DFT results

| compound | space group | case | theory | remark | result |
|---|---|---|---|---|---|
| CrBO4 | I-4, tetragonal | neutral native boron interstitial, 30-atom cell | DFT-HSE06 | - | calculated gap between filled and empty levels 1.320 eV; net spin moment of the cell 8 μB; largest spin moment on one atom 2.946 μB |
| In3P2Sb | P21 | Ge substituting for Sb, 1 in 4 | vdW-DF2 | - | calculated gap between filled and empty levels 0.000 eV |
| Ba2PoMnO6 | Fm-3m | neutral Mn interstitial, 40-atom cell | DFT-HSE06 | not the ground state | calculated gap between filled and empty levels 0.000 eV; net spin moment of the cell 19 μB; largest spin moment on one atom 3.687 μB |
| RbVP2S7 | C2, monoclinic | - | DFT (LDA) | - | calculated gap between filled and empty levels 0.000 eV |
| Sb4STe5 | Pm | Bi substituting for Te (site 5 of 5), 10% Bi | HSE06+D3(BJ) | - | calculated gap between filled and empty levels 0.000 eV |
| Cd3Hg2Zn2S7 | R3m | P substituting for S (next to 3 Cd and 1 Hg), 14.3% P | DFT-HSE06 | doubtful: a missing or small moment may come from starting with too little spin, or none | calculated gap between filled and empty levels 0.000 eV; net spin moment of the cell 0.000 μB; largest spin moment on one atom 0.000 μB |
| TiSn3S8 | P3m1, trigonal | arsenic substituting for sulfur (site 6 of 8), 1 in 24 | HSE06+D3(BJ) | - | calculated gap between filled and empty levels 0.000 eV |
| Pb7SnS6Se2 | P2/m, monoclinic | neutral lead-site vacancy (site 5 of 5), 32-atom cell | DFT-HSE06 | - | calculated gap between filled and empty levels 0.000 eV |
| Sn4GeTe5 | C2/m | neutral Sn-on-Te antisite (site 2 of 3), 30-atom cell | DFT-HSE06 | - | calculated gap between filled and empty levels 0.000 eV |
| K3Ni2F7 | I4/mmm | Cs substituting for K (9-fold site), 1 in 6 | DFT-PBEsol | not the ground state | calculated gap between filled and empty levels 0.524 eV |
| Cd3Hg3S2Te4 | Pm | neutral Cu interstitial, 24-atom cell | N12 | - | calculated gap between filled and empty levels 0.000 eV |
| α-TeO2 | P41212 | P substituting for Te, 1 in 8 | DFT-HSE06 | doubtful | calculated gap between filled and empty levels 0.659 eV |